r²SCAN predicts that tetragonal Ti3 V2 Zn1 (P4/mmm, tetragonal) has a Vzz(V) of 1.16 ×10²¹ V/m², an electric field gradient asymmetry η at the vanadium nucleus of 0.00, a V quadrupolar coupling constant CQ (absolute value) of 1.46 MHz, a highest nuclear quadrupole resonance frequency of vanadium of 0.314 MHz, a Vzz(Zn) of -1.31 ×10²¹ V/m² and an electric field gradient asymmetry η at the zinc nucleus of 0.00.

HSE predicts that Rb2CoPdO4 (Amm2) has a theoretical lowest direct bandgap of 2.33 eV.

r2SCAN+rVV10 predicts that C6H4N3NaO3S (P21/c) has an electron effective mass of 6.20 m_e.

r²SCAN predicts that tetragonal Ag1 Al3 Au4 Sr2 (P-4m2, tetragonal) has a Vzz(Sr) of -1.69 ×10²¹ V/m², an electric field gradient asymmetry η at the strontium nucleus of 0.98, a Sr quadrupolar coupling constant CQ (absolute value) of 12.4 MHz, a highest nuclear quadrupole resonance frequency of strontium of 1.90 MHz, a Vzz(Ag) of 4.62 ×10²¹ V/m² and an electric field gradient asymmetry η at the silver nucleus of 0.00.

r2SCAN+rVV10 gives orthorhombic ScOBr (scandium oxybromide) (Pmmn, orthorhombic) an average volume of scandium atoms by Bader partitioning of 9.2 Å³, an average volume of oxygen atoms by Bader partitioning of 14.3 Å³ and an average volume of bromine atoms by Bader partitioning of 37.0 Å³.

r²SCAN gives orthorhombic Ag1 Sr1 (Cmcm, orthorhombic) a Vzz(Sr) of 1.31 ×10²¹ V/m², an electric field gradient asymmetry η at the strontium nucleus of 0.62, a Sr quadrupolar coupling constant CQ (absolute value) of 9.63 MHz, a highest nuclear quadrupole resonance frequency of strontium of 1.55 MHz, a Vzz(Ag) of 5.00 ×10²¹ V/m² and an electric field gradient asymmetry η at the silver nucleus of 0.77.

r²SCAN gives tetragonal ordered NiRhGe0.5Si0.5 (P4mm, tetragonal) an average volume of nickel atoms by Bader partitioning of 10.6 Å³, an average volume of rhodium atoms by Bader partitioning of 15.9 Å³, an average volume of germanium atoms by Bader partitioning of 12.2 Å³ and an average volume of silicon atoms by Bader partitioning of 9.8 Å³.

r²SCAN predicts that tetragonal Ca2 Co1 N2 Ni1 (P4_2/mnm, tetragonal) has an imaginary part of the dielectric constant due to interband transitions at 0.5 eV of 24, an imaginary part of the dielectric constant due to interband transitions at 0.75 eV of 14, an imaginary part of the dielectric constant due to interband transitions at 1 eV of 9.1, an imaginary part of the dielectric constant due to interband transitions at 1.25 eV of 7.1, an imaginary part of the dielectric constant due to interband transitions at 1.5 eV of 8.3 and an imaginary part of the dielectric constant due to interband transitions at 2 eV of 11.